DFT results

The (100) surface of Mg4Ag3 (I4/mmm) (5.0 Å film) was studied in PBEsol, where its surface energy per unit area equals 1.12 J m⁻².
A hafnium-on-tantalum substitution (Hf_{Ta}) (next to 5 Ru and 3 Ta) in Ta₂Ru (P3̄m1) (1 out of 24) was studied in HSE06, where its electronic density of states near the Fermi level (within about 0.4 eV) equals 0.299 states/eV per atom.
Sr₂ZnO₃ (C2/c) was studied in PBEsol, where its Hill shear modulus equals 44.03 GPa, its Hill-averaged Young's modulus equals 113.1 GPa and its Hill-averaged Poisson ratio equals 0.285.
Within HISS, FrRbMnF₆ (F4̄3m) is found to have a computed band gap Eg of 6.51 eV.
Within r²SCAN+SOC, the (112̄0) surface plane of Hf₄AlC₂Se (P6̄m2) (d_slab = 6.6 Å) is found to have a WF of 3.48 eV.
The (1 1 0) surface plane of PdNiZnIn (F4̄3m) (d_slab = 10.9 Å) was studied in HSE06 (remark: doubtful: it includes the strain energy of another functional's geometry), where its surface energy per unit area equals 1.11 J m⁻².
The (1 0 1) surface plane of cobalt digermanide (I4/mcm) (d_slab = 3.8 Å) was studied in BLYP (remark: doubtful: it includes the strain energy of another functional's geometry), where its surface energy per unit area equals 0.43 J m⁻².
Pd2CoNi3Sn8 (P1) was studied in r²SCAN, where its mass density equals 8.882 g cm⁻³, its average nearest-neighbour interatomic distance equals 2.651 Å, its lattice parameter a equals 6.578 Å, its lattice constant b equals 6.664 Å, its c lattice constant equals 6.666 Å and its mean separation ⟨d⟩ between nickel and its 10 closest neighbors equals 2.690 Å.
As measured, UAs (face-centred cubic, Fm-3m) has a density of 10.77 g/cm³. uranium arsenide (Pm3̄m) was studied in PBEsol, where its lattice parameter a equals 3.448 Å, its mass density equals 12.68 g cm⁻³, its average nearest-neighbour interatomic distance equals 2.986 Å and its shortest interatomic contact equals 2.986 Å.
InSiO₃ (P3̄1m) was studied in PBEsol, where its volume per atom equals 13.4 Å3/atom.
Within LDA, Rb substituting for Fr in FrScSe2 (P63/mmc) (1 in 8) is found to have a computed widest DOS gap near the Fermi level EF of 1.181 eV and a computed electronic gap between occupied and empty levels of 1.181 eV.
Within r²SCAN, a neutral rhodium vacancy defect (Vac_{Rh}) in YRhAuAg (Pmmm) (calculated in a cell of 32 atoms) is found to have an electronic density of states near the Fermi level (within about 0.4 eV) of 0.311 states/eV per atom.
A neutral molybdenum-on-tungsten antisite defect (Mo_{W}) (site 2 of 2) in TaW₂MoS₈ (Cm) (calculated in a cell of 24 atoms) was studied in vdW-DF, where its electronic density of states near the Fermi level (within about 0.4 eV) equals 0.262 states/eV per atom.
In experiments on CuGaSe2 (I-42d), the electron affinity is 4 eV. Within HSEsol, the (1 1 0) surface plane of chalcopyrite copper gallium diselenide (I4̄2d) (d_slab = 7.9 Å) is found to have a conduction band minimum below the vacuum level of 3.86 eV.
Within PET-MAD-S 1.6 (machine-learned potential), MoSi3C4 (Pmm2) is found to have a formation enthalpy of 0.04 eV atom⁻¹.
A silver-on-magnesium substitution (Ag_{Mg}) in Mg₂Sn₂P₃As (C2) (1 out of 12) was studied in r²SCAN+rVV10, where its energy of substitution equals 2.44 eV.
Within LDA, a neutral lead-on-tin antisite defect (Pb_{Sn}) in Pb₃Sn₂SSe₄ (I4/mmm) (30-atom supercell, referenced to the pure elements) is found to have an E_form of -0.26 eV.
The (1 0 0) surface plane of HfWO₄ (Cmmm) (d_slab = 13.5 Å) was studied in r²SCAN, where its WF equals 4.58 eV.
The (1 1 0) surface plane of ordered CdS₀.₅Se₀.₅ (I4̄2d) (d_slab = 6.3 Å) was studied in PBEsol, where its E_vac − E_VBM equals 5.74 eV.
Fe₄PtPd (F4̄3m) was studied in PBEsol+DMFT, where its long-time d-shell moment in the paramagnet (maximum over sites) equals 1.993 Bohr magnetons and its highest instantaneous on-site magnetic moment of the d electrons equals 2.454 Bohr magnetons.
The (1 0 0) surface plane of Pd₃Ag₄ (Immm) (d_slab = 7.0 Å) was studied in r²SCAN, where its WF equals 4.47 eV.
ScVAs2O8 (C2/m) was studied in r²SCAN, where its magnetic moment equals 0.17 Bohr magnetons per atom.
Within PBEsol, a neutral gold-on-sulfur antisite defect (Au_{S}) (site 3 of 4) in AuAsS₄ (P1̄) (36-atom supercell, referenced to the pure elements) (remark: doubtful: it includes the strain energy of another functional's geometry) is found to have an E_form of 1.16 eV.
Within PET-OMat-S (machine-learned potential), a neutral C vacancy (next to 2 Nb and 4 Ta) in Ta5Nb2MoC8 (C2/m) (32-atom cell, from the pure elements) is found to have an E_form of 0.30 eV.